AM05 predicts that NiAs-type magnesium telluride (P6$_3$/mmc, hexagonal) (+3% equibiaxial strain in (11$\bar{2}$0), other strain components zero) has a total energy per atom referenced to zero strain of 15.40 meV/atom and a mean in-plane stress σ$_∥$ (positive = tensile) of 2.984 GPa.
DFT (r2SCAN) gives In1 Sn2 Zr1 (P4/mmm, tetragonal) a formation enthalpy of -0.12 eV per atom.
r2SCAN+D3(BJ) predicts that WTa2S5Te (Cm) has an average of the 6 shortest interatomic distances from the Ta site of 2.507 angstrom.
DFT (r2SCAN) gives silicon carbide (C2/m, monoclinic) (-3.6% [100] uniaxial strain, lateral dimensions fixed) a total energy per atom referenced to zero strain of 20.51 meV/atom and a σ$_{uniaxial}$ (tensile > 0) of -17.23 GPa.
As measured, Li3N (P6/mmm) has a formation enthalpy of -165 kJ/mol (298 K). DFT (r2SCAN) predicts that lithium nitride (Pm$\bar{3}$m, cubic) has a formation enthalpy of -0.44 eV per atom.
DFT (r2SCAN) gives O4 Pb1 Zr1 (I$\bar{4}$m2, tetragonal) an electron effective mass of 0.54 mₑ.
HSE06+D3(BJ) gives Ge3 S4 Se2 (P3m1, trigonal) a formation enthalpy of -0.32 eV per atom.
DFT (PBEsol) gives Mg2 Te3 Zn1 (Cc, monoclinic) (remark: without LO-TO splitting) a highest-frequency Γ mode without LO–TO splitting of 262 cm-1.
WC predicts that Au2 Cu1 Zn1 (P4/mmm, tetragonal) (remark: doubtful: it relaxed to a cell whose proportions differ from the given one's by over 8%) has a volume per atom of 14.9 A^3/atom.
DFT (PBEsol) predicts that Al1 W1 (P$\bar{6}$m2, hexagonal) has a bulk elastic modulus of 212 GPa.
hybrid DFT (HSE06) gives CsHI2 (I4/mcm) a formation enthalpy of -0.93 eV per atom.
hybrid DFT (HSE06) predicts that NbAuAl2 (P4/mmm) has a formation enthalpy of -0.48 eV per atom.